First-principles data

Compound  Space group  Case  Theory  Remark  Result  expt.
B4Mg  Pnma  chromium substituting for magnesium (CrMg), 1 of 8 replaced  optB88-vdW+U  doubtful: the moment doesn't fit the electron count, so bands are partly filled on this k-mesh  M_tot per cell 4.223 μB; highest spin moment of any atom 3.974 μB  -
PbTiO3  P21/m  -  rVV10  -  heat of formation -2.42 eV per atom  PbTiO3 (distorted CaTiO3 type, P4mm): formation enthalpy -2.485 eV/atom (298 K)
AgO3Pd  Cmmm  sulfur substituting for oxygen (SO) (3-fold site), 1 of 18 replaced  r2SCAN-L  -  electronic density of states near the Fermi level (within about 0.4 eV) 0.396 states/eV per atom  -
CsVCl6  F-43m  (110) surface, 17.7 Å film  HISS  -  E_vac − E_VBM 8.55 eV  -
Se2TeY2  Immm  -  HSE06  -  V/N 32.1 Å3/atom  -
AuMg4PdPt2 (10-10) surface  R-3m  thickness t = 6.5 Å  BEEF-vdW  -  electronic density of states near the Fermi level (within about 0.2 eV) 0.321 states/eV per atom  -
ilmenite-type GeO3Zn  -  scandium substituting for zinc (ScZn), 1 of 8 replaced  PET-OMAD-S (machine-learned potential)  -  substitutional energy -4.32 eV  -
Au6CuIn2  P42/mnm  (001) surface, 6.0 Å film  PBEsol  doubtful  electronic density of states near the Fermi level (within about 0.2 eV) 0.363 states/eV per atom  -
A15 V3Ir  Pm-3n  W substituting for Ir, 1 in 8  r2SCAN+SOC  doubtful: it includes the strain energy of another functional's geometry  substitutional energy 2.13 eV  -
Ba2BiNSr  P2/m  tin substituting for bismuth (SnBi), 1 of 6 replaced  LDA  doubtful: it includes the strain energy of another functional's geometry  substitutional energy 1.08 eV  -
RbSbTe2  R-3m  neutral fluorine interstitial (F(i)), supercell of 28 atoms  HSE06  -  computed max. energy gap near E_F 1.070 eV; computed E_gap (HOMO-LUMO) 0.000 eV  -
As8Pd3Rh (0001) surface  R-3  thickness t = 6.9 Å  r2SCAN-L  doubtful: the cells may differ in a second way, such as a distortion that only some of them made, so their differences needn't come from the stated change  electronic density of states near the Fermi level (within about 0.2 eV) 0.501 states/eV per atom  -
CuIrPdTi (110) surface  F-43m  thickness t = 6.4 Å  rev-vdW-DF2  doubtful: it includes the strain energy of another functional's geometry  surface energy γ 2.14 J m⁻²  -
Ga2Te5  Cmc21  -  rev-vdW-DF2  -  V/N 32.1 Å3/atom  -
MgFe6Ge4  R-3m  -  PBEsol  -  heat of formation -0.15 eV per atom  -
CaMnGe2O7  C2  neutral O vacancy (site 2 of 4), 33-atom cell  r2SCAN+rVV10  -  M_tot per cell 11 μB; highest spin moment of any atom 3.309 μB  -